[r²SCAN+rVV10] Fe4O3(PO4)2 (P-1): net moment = 0.0 μB per atom